First-principles data

At the r2SCAN meta-GGA level, an extra Mo atom in hydrogenated amorphous silicon carbonitride (SiCN:H) with 39% H (charge +3, mean over cells' lowest sites) (remark: the glass is a bond-switching model) shows an atoms-in-molecules (AIM) charge on Mo of 1.46 e and a net spin moment of 2.5 μB.
According to r2SCAN+rVV10, a surface O atom (bonded to 2 Zr, and to C of the adsorbate; level with the adsorbate-free surface's top heavy atom) beside intact adsorbed acetylacetone (enol) on bare monoclinic-phase ZrO₂ (-111) substrate (surface coverage 0.75 nm⁻²) (remark: at best metastable, as a reacted form is lower) has a min. O-Zr bond distance of 2.09 Å, a d_max(O–Zr) of 2.22 Å and a bond length between surface O and adsorbate C of 1.41 Å.
According to r2SCAN meta-GGA, Sn replacing C (Sn_C) in 4H-silicon carbide (site 2b, first coordination shell 4 × Si, average site–Si distance 1.88 Å) (remark: this charge state isn't settled; may be far off, from a poor partition) has a net atomic charge of Sn from Bader analysis, defect charge state +3 of -0.35 e and a net atomic charge of Sn from Bader analysis, defect charge state +2 of -0.79 e.
According to one-shot HSE06 on r2SCAN+rVV10 orbitals and geometries, a free-standing (110) film of 4 cation layers cut from tetragonal (P42/nmc) HfO2 (indexed on a 3.6 × 3.6 × 5.2 Å cell, in-plane lattice relaxed, with areas as cut, bare, held to its symmetry) (remark: not checked against measurements; keeps its phase only while its symmetry is held) has a surface energy γ (mean of both faces) of 2.02 J/m^2 and an E_rel (reference: bulk monoclinic P21/c) of 977.2 meV per cation.
According to r2SCAN+rVV10, a shorted capacitor of polar (Pca21) Hf0.5Zr0.5O2 (001) between Mo(110) electrodes (8 cation planes thick, ordered alloy, bcc Mo strained to fit the film, abrupt single-domain model, polarization counted from cubic fluorite, polarized from bottom to top, with one O vacancy between cation planes 5 and 6 from the bottom, on a site that is fourfold in the bulk, one per 79 Å², neutral cell, planes counted from the interface that the polarization points away from) (remark: not checked against measurements) has a local density of states at the Fermi energy in cation plane 7 of 0.0085 per eV per cation and a local density of states at the Fermi energy in cation plane 8 of 0.16 per eV per cation.
At the r2SCAN ΔSCF on r2SCAN+rVV10 geometries level, a C atom (in a molecule with no bond to the surface; bonded to 2 H, O and C; one of 4 alike) of intact adsorbed Si(OEt)4 on α-cristobalite SiO2(101) with 4.9 single silanols per nm² (coverage 0.61 per nm²) (remark: not checked against measurements) shows a core-level C 1s binding-energy shift (relative to C bonded to 2 H, O and C in gaseous Si(OEt)4) of 0.45 eV, an initial-state part of the C 1s shift (relative to C bonded to 2 H, O and C in gaseous Si(OEt)4) of 1.05 eV and a final-state (screening) part of the C 1s shift (relative to C bonded to 2 H, O and C in gaseous Si(OEt)4) of -0.60 eV.
At the HSE06 on r2SCAN geometries level, an O atom (bonded to 2 In, 1 Ga and 1 Zn; 3.69 Å from the defect) at interstitial H (charge +1; as a hydroxyl; nearest metals In at 2.6 Å, In at 2.7 Å, Ga at 3.0 Å, Ga at 3.1 Å and Zn at 3.1 Å) in underdense amorphous InGaZnO₄ of density 5.24 g/cm³ (remark: such values missed their lab check; a learned potential made the glass) shows a ¹⁷O quadrupolar coupling constant C_Q of 2.02 MHz.
According to r2SCAN ΔSCF on r2SCAN+rVV10 geometries, a C atom (in C4H11OSi; bonded to 3 H and C) of reacted SiMe3(OEt) (split into C4H11OSi (on Ru) and CH3 (on Ru)) on adsorbate-free Ru(0001) (surface coverage 0.99 nm⁻²) (remark: not checked against measurements; other products may be lower) has an initial-state part of the C 1s shift (relative to C bonded to 3 H and C in gaseous SiMe3(OEt), after adding the adsorbate-free surface's work function) of 1.14 eV.
At the GGA-PBEsol level, C at the Σ3(112)[1-10] symmetric tilt GB in fcc Rh (1.41 solutes per nm² of boundary) (remark: the same calculation in r2SCAN missed its lab check) shows a strongest-binding-site segregation energy, relative to the most stable site in bulk Rh (negative if bound) of -0.55 eV.
According to transition-state theory on r2SCAN+rVV10, the reaction CHO2* → H* + CO2 at a full inhibitor layer of HCOOH (bound by HCOOH → CHO2* + ½ H2; 7.2 per nm²) on clean molybdenum (110) surface (surface cell area 1.54 nm²) (remark: this method missed its lab check on layers' densities and losses; a higher saddle may lie on the way) has an activation energy of the forward reaction from the local Arrhenius slope at 250 °C of 1.43 eV, a log₁₀(Af/s⁻¹) at 250 °C of 13.7, a log10 of the forward rate constant in s⁻¹ at 250 °C of 0.0 and a decadic logarithm of the reverse reaction rate constant, k in s⁻¹, at 250 °C of 5.2.
According to r2SCAN meta-GGA, an In atom (bonded to 5 O; 3.30 Å from the defect) at interstitial H (charge +1; as a hydroxyl; nearest metals In at 2.6 Å, In at 2.7 Å, In at 2.7 Å, Ga at 2.9 Å and In at 3.0 Å) in amorphous In-Ga-Zn oxide (In:Ga:Zn = 10:1:1) (remark: not checked against measurements; a learned potential made the glass; without the cell's charged background, about 0.2 eV higher per unit of positive charge; with the core hole its sign may differ) has an initial-state ΔBE(In 1s) vs. the In mean in the defect-free film of 0.42 eV and a defect-induced initial-state shift in the In 1s binding energy of the same atom of -0.01 eV.
According to optB88-vdW//r2SCAN+rVV10, dicarbonyl(methylcyclopentadienyl)(nitrosyl)molybdenum adsorbed on a full inhibitor layer of acetylacetone (enol) (bound by Hacac → C5H7O2* + ½ H2; 2.7 per nm²), less one molecule per cell, on clean tungsten (110) surface (surface cell area 1.48 nm²) (remark: not checked against measurements; the adsorbed molecule has taken so much charge that it has all but reacted) has an energy change on adsorption of the intact molecule (negative if bound) of -5.69 eV.
At the r2SCAN-D4//ωB97X-D3(BJ) level, the gas-phase reaction HfCpCl3 + HOSiH2OSiH2OH → Hf(OSiH2OSiH2OH)Cl3 + CpH (path: direct proton transfer from the second OH; second reactant: a molecular model of a pair of neighbouring silanols; surface modeled: silica) (remark: not checked against measurements) shows a ΔHTS (298 K, singlet, step 1 of 2, vs. separated reactants) of 2.9 kJ/mol.
According to r2SCAN meta-GGA, an O atom (bonded to 3 In and 1 Ga; 3.47 Å from the defect) at interstitial H (charge +1; as a hydroxyl; nearest metals Zn at 2.3 Å, In at 2.6 Å, In at 2.7 Å, In at 2.8 Å and In at 2.9 Å) in amorphous InGaZnO_x (In/Ga/Zn molar ratio 5/1/3) (remark: not checked against measurements; a learned potential made the glass; without the cell's charged background, about 0.2 eV higher per unit of positive charge; with the core hole its sign may differ) has an initial-state ΔBE(O 1s) vs. the O mean in the defect-free film of -0.30 eV and a defect-induced initial-state shift in the O 1s binding energy of the same atom of 0.01 eV.
At the ωB97M-V//ωB97X-D3(BJ) level, gaseous GeF2Br2 (name: dibromodifluorogermane) (remark: not checked against measurements) shows an adiabatic ionisation potential (AIP) of 11.14 eV, a vertical electron affinity (VEA) of 0.70 eV, an adiabatic electron affinity of 2.14 eV and an E(neutral) − E(anion) at the anion's equilibrium geometry of 3.66 eV.
At the ωB97M(2)//PBE0-D3(BJ) level, the gas-phase reaction CoCl2(tmeda) + H2O → CoCl(OH)(tmeda) + HCl (tmeda: tetramethylethylenediamine) (remark: not checked against measurements) shows a ΔH(298 K) of reaction of 98.0 kJ/mol.
According to RPBE//r2SCAN+rVV10, the reaction SiMe3(NMe2) → SiMe3* + NMe2* (dissociative adsorption) on bare rutile SnO2(110) (1.29 nm² supercell) (remark: r2SCAN+rVV10 missed its lab check on barriers; a spin crossing wasn't calculated; charge probably enters the slab's conduction band, so it's sensitive to the k-mesh and method; sensitive to the slab's thickness; the path was followed in a higher electronic state) has a reverse activation energy of 2.01 eV.
At the transition-state theory on r2SCAN+rVV10 level, the reaction Ru(chd)(CO)3 → Ru(chd)(CO)2* + CO* (Ru(chd)(CO)3 = tricarbonyl(1,3-cyclohexadiene)ruthenium) on clean platinum (111) surface (1.07 nm² supercell, gas pressure 10 Pa) (remark: this method missed its lab check on sticking probabilities; a lower path may exist; its electronic state is in doubt; the adsorbed molecule has a nearly broken bond) shows a log10 of the net rate per site in s⁻¹ at 150 °C, ignoring competing reactions of 4.2, a log10 of the net rate per site in s⁻¹ at 250 °C, ignoring competing reactions of 4.2, a log10 of the net rate per site in s⁻¹ at 350 °C, ignoring competing reactions of 4.1 and a log10 of the net rate per site in s⁻¹ at 450 °C, ignoring competing reactions of 4.1.
At the r2SCAN+rVV10 level, Zr-doped rutile TiO₂ (6 Zr replacing Ti in 8 formula units) (one SQS realization, zero-stress geometry, s.g. Cm) (remark: not checked against measurements) shows a calculated band gap Eg of 3.10 eV.
At the GGA-PBEsol level, interstitial C at the Σ3 (112)[1-10] symmetric tilt grain boundary in fluorite CoSi2 (1 solute atom per 1.04 nm²) (remark: not checked against measurements; the fracture surfaces are metastable) shows a Rice-Wang embrittlement energy per solute atom, signed negative for embrittlers and positive for cohesion enhancers, solute at its lowest-energy site on either fracture surface of -0.98 eV.
At the scalar-relativistic r2SCAN level, the strontium–cadmium neutral-atom pair in isolation (energetically lowest electronic state obtained) shows an energy of the HOMO with the atoms 2.2 Å apart of -3.12 eV, an energy of the HOMO with the atoms 2.4 Å apart of -2.93 eV, an energy of the HOMO with the atoms 2.6 Å apart of -2.77 eV, an energy of the HOMO with the atoms 2.8 Å apart of -3.20 eV, an energy of the HOMO with the atoms 3 Å apart of -3.26 eV and an energy of the HOMO with the atoms 3.25 Å apart of -3.33 eV.
At the HSE06 hybrid DFT level, Cr replacing In (Cr_In) in indium(III) antimonide-I shows a shortest Cr–Sb bond length, q = 0 of 2.70 Å, an off-centre displacement of the Cr atom at charge 0 of 0.01 Å, a shortest Cr–Sb bond length, q = -1 of 2.71 Å and an off-centre displacement of the Cr atom at charge -1 of 0.04 Å.
According to PBEsol ΔSCF on r2SCAN+rVV10 geometries, a C atom (bonded to H and 2 C; one of 5 alike) of intact adsorbed aniline on pristine GaN(10-10) (surface coverage 1.01 nm⁻²) (remark: not checked against measurements) has a core-level C 1s binding-energy shift (relative to C bonded to H and 2 C in gaseous aniline, 1.39 and 1.40 Å from its heavy neighbours) of 0.27 eV.
According to r2SCAN meta-GGA, defect complex of an oxygen vacancy and an added hydrogen atom near the a-SiO₂/a-InGaZnO₄ heterointerface (model 2) (3.4 angstroms inside the InGaZnO₄ (amorphous) from interface 2) (remark: one site in one model; shallow levels aren't counted; the passivant doesn't stay bonded at the defect; includes a wider rearrangement of the stack; its depth differs with its charge) has a preferred charge state for a Fermi level at the valence band top of amorphous InGaZnO₄ of 3 e and a thermodynamically stable charge state for EF at the a-InGaZnO₄ CBM of 1 e.